ZrTiNi8As4 (Cmmm) was studied in LDA (remark: doubtful: it includes the strain energy of another functional's geometry), where its mixing energy relative to ZrNi4As2 and TiNi4As2 in the P42/mnm structure equals -2.037 meV atom⁻¹.